Task: estimate the DFT-PBE result for the (10-10) surface of RhCo (R-3m) (6.1 Å film).
Answer: surface energy 2.2 J m⁻²

Q: What does PBE+D3(BJ) give for a neutral Te-on-Se antisite in ZrSeTe (P-6m2) (24-atom cell)?
A: The average nearest-neighbor outward relaxation at the defect site is 0.096 Å and the largest displacement of a host atom is 0.127 Å.

Task: estimate the HSE06@PBE result for Hf1 Pt1 S2 Se2 (Pm, no. 6).
Answer: calculated band-gap energy 1.2 eV

Task: estimate the DFT-PBE result for a C2 Hf1 Si1(11-20) slab (R3m, no. 160) (6.6 Å film).
Answer: conduction band minimum below the vacuum level 3.0 eV

Q: What does DFT (LDA) give for Ge1 Si13 (R3m, no. 160) (remark: doubtful)?
A: The calculated widest band gap in the vicinity of the Fermi level is 0.631 eV and the calculated gap between the highest occupied and lowest unoccupied levels is 0.631 eV.

Q: What does DFT-PBEsol give for a (10-10)-oriented surface of WN (tungsten mononitride) (P6_3mc, no. 186) (10.0 Å film)?
A: The average DOS within approximately ±0.4 eV of the Fermi level is 0.599 states/eV per atom.

Task: estimate the DFT-PBEsol result for As2 Ga1 In2 P1 (Cm, no. 8).
Answer: Hill-averaged shear modulus G_H 33.00 GPa, E_Hill 84.36 GPa, Poisson's ratio from the Hill-averaged bulk and shear moduli 0.278, hardness (Vickers, empirical estimate) 4.984 GPa, longitudinal sound velocity v_l (polycrystalline) 4.521 km/s and shear sound speed (polycrystalline) 2.507 km/s

Q: What does PET-OMat-S (machine-learned potential) give for a N2 Zr3(0001) slab (R-3c, no. 167) (5.2 Å film)?
A: The surface energy is 2.1 J m⁻².

Q: What does DFT (r2SCAN) give for SnGe4 (C2/m)?
A: The average DOS within approximately ±0.4 eV of the Fermi level is 0.035 states/eV per atom.

Task: estimate the WC result for an atomically thin sheet of Pt1 Se3 Te1 Ti1 (remark: doubtful).
Answer: work function φ 4.6 eV

Task: estimate the DFT-PBEsol result for neutral interstitial Al in low kalsilite (KAlSiO4) (42-atom cell).
Answer: largest displacement of a host atom 2.466 Å

Task: estimate the DFT-PBE result for an Au1 Cs1 O1(100) slab (Cmcm, no. 63) (11.6 Å film).
Answer: valence band maximum below the vacuum level 2.8 eV